Simulation summary

a free-standing (111) film of 6 cation layers cut from polar orthorhombic (Pca21) Hf0.5Zr0.5O2, polar axis c, Hf and Zr in alternate planes, 1×2 cell, with 2 × (OH⁻ added on the positive face and H⁺ added on the negative face) per 91 Å² cell
functional: one-shot HSE06 on r²SCAN+rVV10 orbitals and geometries
remark: not checked against measurements
surface energy (mean of both faces, relative to the crystal and free H2O at 0 K): 0.94 J/m²
energy relative to the bulk monoclinic (P21/c) phase and free H2O at 0 K: 288.9 meV per cation
energy of the crystal that it was cut from relative to the bulk monoclinic (P21/c) phase: 66.1 meV per cation
energy change from the bare film (per pair of charges put on the faces, taking up H2O, negative if favorable): -2.142 eV

freestanding (1̄11)-oriented monoclinic HfO₂ (P21/c) thin film with a thickness of 5 cation layers, NH₃ uptake: 1 per 44 Å² per face
functional: r²SCAN+rVV10
remark: not checked against measurements
surface energy (mean of both faces, relative to the crystal and free NH3 at 0 K): 0.99 J/m²
energy relative to the bulk monoclinic (P21/c) phase and free NH3 at 0 K: 269.0 meV per cation
energy change from the bare film (per NH3 taken up, negative if favorable): -1.401 eV